First-principles data

* TaMoN2 in P-6m2: SevenNet-0 (machine-learned potential) (remark: doubtful: it relaxed to a cell whose proportions differ from the given one's by over 8%) enthalpy of formation -0.7 eV per atom
* WS3 in Pm-3m: rVV10 (remark: doubtful: it includes the strain energy of another functional's geometry) enthalpy of formation -0.1 eV per atom
* BiAlO3 in R-3c: PBE+D3 (remark: doubtful: it includes the strain energy of another functional's geometry) enthalpy of formation -2.3 eV per atom
* TaVN2 in Imm2: SCAN (remark: doubtful: it includes the strain energy of another functional's geometry) enthalpy of formation -1.3 eV per atom
* Cs2Ba3Sr3 in R3m: SevenNet-0 (machine-learned potential) enthalpy of formation 0.2 eV per atom
* AuGaTe2 in P3m1: GGA-PBE enthalpy of formation -0.2 eV per atom
* AuSn4 in Ccce: TPSS (remark: doubtful: it includes the strain energy of another functional's geometry) enthalpy of formation -0.1 eV per atom [experimental value: AuSn4 (phase not stated): formation enthalpy = -9.25 kcal/mol (298.15 K)]
* Sn4SSeTe2 in C2/m: DFT-LDA enthalpy of formation -0.4 eV per atom